{"formula": "PbCdSSe", "sg": "P63mc", "xc": "HISS", "CBM effective mass [mₑ]": 0.48}